Within ωB97M-V//ωB97X-D3(BJ), the gas-phase dissociative electron attachment e⁻ + SiMe → Si + CH3⁻ (remark: not checked against measurements) is found to have a thermochemical onset at 0 K of 2.98 eV.